Within DFT-r2SCAN, the complex formed by an O-site vacancy and B on the Mg site in MgO (Fm3̄m) (charge 0, Cs symmetry) is found to have an interatomic distance d_B–O from the defect B, averaged over 2 adjacent O atoms of 1.523 Å and a net μ_spin of 1 μB.